1. amorphous In3GaZn2O8 with an amorphous Al2O3 overlayer, O atom (bonded to 1 Sn at 2.11 Å and 2 In at 2.15 to 2.22 Å; bonded to the added Sn; 6.7 Å into the amorphous In3GaZn2O8 from the interface) at Sn on In's site with added H (charge +2; 7.1 Å into the amorphous In3GaZn2O8 from the interface) in a stack: HSE06 ΔSCF (remark: atoms' shifts narrowly missed their lab check; one small model of the interface) core-level O 1s binding-energy shift (relative to the same atom without the defect) 1.07 eV
2. SiO2 on the polar faces of 4H-SiC (model 3), O atom (bonded to 2 Si at 1.59 to 1.60 Å with an angle of 162°; 3.4 Å from the defect's centre; 1.9 Å into the amorphous SiO2 from the interface at the C face (000-1) of 4H-SiC) at a C dangling bond (backed by three Si) with added F (charge 0; at the interface at the C face (000-1) of 4H-SiC) in a stack: r2SCAN ΔSCF on HSE06 geometries (remark: atoms' shifts narrowly missed their lab check; one small model of the interface) core-level O 1s binding-energy shift (relative to the mean line inside the amorphous SiO2 without the defect) -0.32 eV
3. low-density non-crystalline InGaZnO4 (mass density 5.53 g/cm³), O atom (neighbours Ga at 1.87 Å (which has 4 O), Zn at 1.89 Å (4 O), In at 2.06 Å (5 O); 3.23 Å from the defect) at an O vacancy (charge 0; the missing O was bonded to 1 Ga and 3 Zn; nearest metals Zn at 1.7 Å, Ga at 1.8 Å, Zn at 2.2 Å, Zn at 3.3 Å and Zn at 3.5 Å): r2SCAN ΔSCF (remark: not checked against measurements; a learned potential made the glass) core-level O 1s binding-energy shift (relative to its element's mean in the defect-free film) -0.72 eV
4. monoclinic HfO2 in P21/c, Al on Hf's site next to Si on Hf's site, charge -1, atom: O with 1 Si at 1.66 Å, 1 Al at 1.99 Å and 1 Hf at 2.15 Å, 1.7 Å from the defect: HSE06 ΔSCF on r2SCAN geometries (remark: such values missed their lab check) core-level O 1s binding-energy shift (relative to the same site in the perfect crystal) 0.67 eV, core-level O 1s binding-energy shift (relative to the mean over O's sites in the perfect crystal) 0.41 eV
5. α-quartz SiO2 in P3221, As on Si's site, charge +1, atom: O with 1 As at 1.68 Å and 1 Si at 1.68 Å, 1.7 Å from the defect: PBEsol ΔSCF on r2SCAN geometries (remark: such values missed their lab check) core-level O 1s binding-energy shift (relative to the perfect crystal) 1.96 eV
6. pristine rhodium (111) substrate, O atom (bonded to 3 Rh of the surface) of reacted H2O2 (split into O (on Rh) and H2O (on Rh)), coverage 1.01 per nm²: r2SCAN ΔSCF on r2SCAN+rVV10 geometries (remark: not checked against measurements; other products may be lower) core-level O 1s binding-energy shift (relative to O bonded to H and O in gaseous H2O2, after adding the adsorbate-free surface's work function) -5.72 eV, initial-state part of the O 1s shift (relative to O bonded to H and O in gaseous H2O2, after adding the adsorbate-free surface's work function) 0.35 eV, final-state (screening) part of the O 1s shift (relative to O bonded to H and O in gaseous H2O2, after adding the adsorbate-free surface's work function) -6.07 eV
7. SiO2 on (001)-oriented Si with 1.5% compressive biaxial strain applied, O atom (bonded to 2 Si at 1.63 to 1.64 Å with an angle of 141°; 0.4 Å into the Si from the interface) in a stack: HSE06 ΔSCF (remark: atoms' shifts narrowly missed their lab check; one small model of the interface; includes this model's interface dipole) core-level O 1s binding-energy shift (relative to the mean line inside the amorphous SiO2) -1.47 eV
8. monoclinic gallium oxide, Al-for-Ga substitution complexed with the O self-interstitial (Al_Ga–O_i), charge 0, on the Ga site with 6 O at 1.94 to 2.07 Å and the O site with 3 Ga at 1.84 to 1.94 Å, atom: O with 1 O at 1.46 Å, 1 Al at 1.84 Å and 1 Ga at 1.87 Å, bonded to the defect's own O: r2SCAN ΔSCF (remark: such values missed their lab check) core-level O 1s binding-energy shift (relative to the same site in the perfect crystal) 1.85 eV, core-level O 1s binding-energy shift (relative to the mean over O's sites in the perfect crystal) 1.63 eV, initial-state part of the O 1s shift (relative to the same site in the perfect crystal) 1.58 eV, final-state (screening) part of the O 1s shift (relative to the same site in the perfect crystal) 0.27 eV
9. amorphous gallium zinc oxide with an atomic Ga:Zn ratio of 1:2, O atom (neighbours Zn at 1.93 Å (which has 4 O), Zn at 1.95 Å (4 O), Zn at 2.00 Å (4 O), Zn at 2.13 Å (4 O)), defect-free, quenched sample 1: HSE06 ΔSCF on r2SCAN geometries (remark: not checked against measurements; a learned potential made the glass) core-level O 1s binding-energy shift (relative to its element's mean in the defect-free film) -0.10 eV
10. bare Ru(0001), O atom (bonded to S, and to Ru of the surface; one of 2 alike) of intact adsorbed MeSO3H, coverage 0.99 per nm²: RPBE ΔSCF on r2SCAN+rVV10 geometries (remark: not checked against measurements; at best metastable, as a reacted form is lower) core-level O 1s binding-energy shift (relative to O bonded to S in gaseous MeSO3H, after adding the adsorbate-free surface's work function) -0.82 eV
11. HfO2/SiO2/Si(001), O atom (bonded to 2 Si at 1.62 Å with an angle of 147°; 3.4 Å from the defect's centre; 2.5 Å into the amorphous SiO2 from the Si/SiO2 interface at the channel's upper face) at a Si dangling bond (backed by two Si and one O) with added CH3 (charge 0; 0.2 Å into the amorphous SiO2 from the Si/SiO2 interface at the channel's upper face) in a stack: r2SCAN ΔSCF on HSE06 geometries (remark: atoms' shifts narrowly missed their lab check; one small model of the interface) core-level O 1s binding-energy shift (relative to the same atom without the defect) 0.00 eV